Task: estimate the GGA-PBE result for NiIrSr₂O₆ (I4/m) (at 12 GPa).
Answer: length of lattice vector a 5.407 Å, lattice constant c 7.882 Å, D_calc 7.527 g/cm³, ⟨dNN⟩ 2.052 Å, smallest first-neighbour distance of nickel 1.958 Å and longest Ni–neighbour distance in the first coordination sphere 1.995 Å

Q: What does GGA-PBEsol give for Be₃HgMgS₅ (R3m)?
A: The harmonic mean of the directional hole effective masses is 0.749 m_e.